- TcBr3 in P63/mcm: r²SCAN+rVV10 n(Tc 4d) per atom summed over filled states 5.7, centre of gravity of the occupied Tc 4d states with respect to the top of the valence band -2.98 eV, n(Br 4p) per atom summed over filled states 5.2, centre of gravity of the occupied Br 4p states with respect to the top of the valence band -4.02 eV
- ordered K2.75Li0.25MnO4 in I-42m: r²SCAN+U n(K 3p) per atom summed over filled states 5.9, centre of gravity of the occupied K 3p states with respect to the top of the valence band -12.89 eV, n(Mn 3d) per atom summed over filled states 4.8, centre of gravity of the occupied Mn 3d states with respect to the top of the valence band -4.24 eV, n(O 2p) per atom summed over filled states 5.0, centre of gravity of the occupied O 2p states with respect to the top of the valence band -2.70 eV
- ScZrTi2N4 in P2/m: r²SCAN n(Sc 3d) per atom summed over filled states 1.6, occupied Sc 3d band center relative to the Fermi level -4.25 eV, n(Zr 4d) per atom summed over filled states 2.4, occupied Zr 4d band center relative to the Fermi level -4.59 eV, n(Ti 3d) per atom summed over filled states 2.4, occupied Ti 3d band center relative to the Fermi level -3.82 eV
- YPtSn in Pnma: r²SCAN n(Y 4d) per atom summed over filled states 2.0, occupied Y 4d band center relative to the Fermi level -2.59 eV, n(Pt 5d) per atom summed over filled states 9.0, occupied Pt 5d band center relative to the Fermi level -3.60 eV, n(Sn 5s) per atom summed over filled states 1.3, occupied Sn 5s band center relative to the Fermi level -8.06 eV